DFT results

gaseous TeO2Br2⁻, doublet, anion of: dibromodioxotellurium by ωB97X-D3(BJ) => distance from central Te to ligand O 1.788 Å, distance from central Te to ligand Br 2.679 Å, θ_Br-Te-Br 129 deg, bromine–tellurium–oxygen angle 104 deg, θ_O-Te-O 112 deg